Simulation summary

Q: What does optB88-vdW give for GaAsSSe3 in P1, No. 1 (remark: without LO-TO splitting)?
A: The highest Γ-point phonon frequency is 347 cm⁻¹.